Computed values

Tl6MnI8 [P-31m] by r2SCAN+U+rVV10 → saturation magnetization 0.098 T
CoMnO4 [P2/m] by r2SCAN+U+rVV10 → Co–O nearest-neighbor distance 1.87 Å, Mn–O nearest-neighbor distance 1.90 Å